Within BEEF-vdW, tetragonal strontium calcium antimonide SrCaSb in I4/mmm (at 6 GPa) (remark: without LO-TO splitting) is found to have a highest phonon wavenumber at q = 0 (without LO–TO splitting) of 234 cm^-1. rhombohedral yttrium scandium aluminum nitride Y₂Sc₂AlN₅ in R3m (+2% [1-100] uniaxial strain, lateral dimensions fixed) was studied in PET-OMAD-S+D3(BJ) (machine-learned potential) (remark: without LO-TO splitting), where its highest phonon wavenumber at q = 0 (without LO–TO splitting) equals 650 cm^-1. Within GGA-PBEsol, tetragonal zirconium vanadium nitride ZrV₂N in P4/nmm (remark: without LO-TO splitting) is found to have a highest phonon wavenumber at q = 0 (without LO–TO splitting) of 544 cm^-1. Within r2SCAN meta-GGA, rhombohedral ordered AlP₀.₅Sb₀.₅ in R3m (at 2 GPa) (remark: without LO-TO splitting) is found to have a highest phonon wavenumber at q = 0 (without LO–TO splitting) of 433 cm^-1.